Simulation summary

* monoclinic In2AuLa8 (space group C2/m, #12): r2SCAN reflectance at 450 nm 65 %, reflectance at 550 nm 63 %, reflectance at 633 nm 64 %, reflectance at 650 nm 64 %
* tetragonal Zn8Ni4Sr (space group I4/mmm, #139): r2SCAN position of the reflectivity dip 660 nm, reflectance at the local minimum of the reflection spectrum 55 %